First-principles data

PbGeH8 (space group Amm2) (on the lattice of PbSnH8) was studied in DFT (r2SCAN), where its density of states within about 0.2 eV of the Fermi level equals 0.185 states/eV per atom.
Within DFT-PBE, ordered HgS₀.₅Se₀.₅ (space group P6₃mc, no. 186) is found to have a lowest optical phonon at the zone centre (negative if imaginary) of 19.09 cm⁻¹.
Within hybrid DFT (HSE06), a nanosheet of Bi₆SSe₂Te₆ is found to have a calculated band gap of 1.50 eV.
Within DFT (r2SCAN), BaPbSr₂Hf₄O₁₂ (space group I4/mmm, no. 139) (biaxially strained by +1% in the (001) plane) is found to have a mean electron effective mass of 0.83 electron masses.